Computed values

1. TaNb2MoGe8 (Pm), neutral Ta interstitial, 24-atom cell: HSE density of states within about 0.4 eV of the Fermi level 0.165 states/eV per atom
2. breyite (CaSiO3), Cu(Ca) (site 3 of 3), 1 in 6: BLYP theoretical widest gap near the Fermi level 3.474 eV, theoretical gap between filled and empty levels 0.939 eV
3. Ta2NbN3 (P6_3/mmc), Ti(Ta), 1 in 16: HSE density of states within about 0.4 eV of the Fermi level 0.208 states/eV per atom
4. Sc3SeS2 (Immm), (100) face, 7.4 Å film: r²SCAN density of states within about 0.2 eV of the Fermi level 0.597 states/eV per atom
5. CdZn2Se3 (P31m), (10-10) face, 12.2 Å film: HSE ionization energy 6.27 eV
6. Pd6NiAg (P4/mmm), neutral Ni(Pd) (next to 2 Ag, 2 Ni and 8 Pd), 32-atom cell: HISS (remark: doubtful: the cells may be in different spin or electronic states, so their differences needn't come from the stated change) density of states within about 0.4 eV of the Fermi level 0.334 states/eV per atom, spin polarisation near the Fermi level -44.78 %, net spin moment of the cell 12.48 μB, largest spin moment on one atom 1.646 μB
7. Ca2LaRh (Cmcm): vdW-DF3-opt1 (remark: doubtful: it includes the strain energy of another functional's geometry) formation energy -0.38 eV per atom
8. Ba4Ca5 (I4/mmm), Y(Ba), 1 in 12: PET-OMat-S (machine-learned potential) substitution energy 0.68 eV
9. Ga2GeSe (I-42d): MACE-MPA-0 (machine-learned potential) elastic constant C44 25.01 GPa, Poisson's ratio (Hill average) 0.332, longitudinal speed of sound in a polycrystal 3.756 km/s, transverse speed of sound in a polycrystal 1.885 km/s, elastic Debye temperature 216.2 K
10. Cs2PbSn2Te4 (C2/m), (010) surface, 8.8 Å film: HSE03 ionization energy 4.71 eV
11. AgAl4 (I4/mmm), Pd substituting for Ag, 1 in 5: PET-OMAD-S (machine-learned potential) substitution energy -1.46 eV
12. Sc2CuSe4 (I41/amd), Br substituting for Se, 1 in 16: r²SCAN+SOC density of states within about 0.4 eV of the Fermi level 0.462 states/eV per atom
13. RhAl3 (P6_3/mmc), Ni(Al) (3-fold site), 1 in 24: r²SCAN (remark: doubtful) substitution energy 0.12 eV
14. Ba4N2HBr (R-3m), neutral Va(Ba) (6-fold site), 32-atom cell: HSE mean outward shift of the defect site's first shell of neighbours 0.238 Å, largest shift of a host atom 0.269 Å
15. Mo2Si5C7 (R3m), P(Si) (site 4 of 5), 20% P: rVV10 density of states within about 0.4 eV of the Fermi level 0.281 states/eV per atom
16. CsCaHF2 (P4/mmm), Ba(Cs), 1 in 8: r²SCAN substitution energy 1.33 eV
17. kesterite-type Cu2ZnGeTe4, Nb(Ge), 1 in 4: rMS-RPBEl net spin moment of the cell 0.991 μB, largest spin moment on one atom 0.891 μB
18. CsInBr3 (P-1): r²SCAN volume 43.7 Å³ per atom
19. BaMg5Al2 (Immm): GGA-PBEsol bulk modulus 37 GPa
20. PtNi2 (C2/m), (100) face, 11.6 Å film: GGA-PBEsol work function 4.93 eV
21. ordered In2Se0.5S0.5 (Pm): PET-MAD-S 1.6 (machine-learned potential) volume 25.9 Å³ per atom
22. Fe3Co2Ni2 (R3m): MEAM (force field) elastic constant C44 57.76 GPa, Poisson's ratio (Hill average) 0.341, longitudinal speed of sound in a polycrystal 5.852 km/s, transverse speed of sound in a polycrystal 2.877 km/s, elastic Debye temperature 427.8 K
23. chalcopyrite CdSiAs2, Sr(Cd), 1 in 8: HSE theoretical widest gap near the Fermi level 1.377 eV, theoretical gap between filled and empty levels 1.377 eV; vs experimental value: undoped CdSiAs2 (chalcopyrite, I-42d): band gap 1.55 eV
24. Mo3S4 (R-3), B substituting for S (4-fold site), 1 in 16: SCAN+rVV10 (remark: doubtful: it includes the strain energy of another functional's geometry) substitution energy 3.47 eV
25. MgSe (P4_2/mnm), Bi(Se), 1 in 16: HSE lattice constant a 7.217 Å, lattice constant c 4.318 Å, mean distance from the doped site to its 4 nearest neighbours 2.848 Å, change in volume per atom 2.057 %
26. InGaAl2P4 (Amm2), Ti(In), 1 in 4: GGA-PBEsol theoretical widest gap near the Fermi level 0.971 eV, theoretical gap between filled and empty levels 0.000 eV
27. GeBiSbTe4 (C2/m), atomically thin sheet, 1 layer: rev-vdW-DF2 (remark: doubtful: two programs disagree under rev-vdW-DF2) cleavage energy 0.34 J/m²
28. Ba9Ge4O (C2/m), neutral Va(Ge), 28-atom cell, from the pure elements: SevenNet-0 (machine-learned potential) formation energy 1.35 eV
29. WMo2Se2Te4 (P-6m2): DD-RSH-CAM theoretical widest gap near the Fermi level 0.788 eV, theoretical gap between filled and empty levels 0.788 eV
30. Ca2PtAu (P21/m), (110) surface, 10.2 Å film: HISS density of states within about 0.2 eV of the Fermi level 0.296 states/eV per atom
31. Ta2Ru5Co (P4/mmm), neutral Co vacancy, 32-atom cell: r²SCAN mean outward shift of the defect site's first shell of neighbours 0.003 Å, largest shift of a host atom 0.016 Å
32. SrZrPdTe3 (P21/m), (010) surface, 4.1 Å film: GGA-PBEsol electron affinity 4.09 eV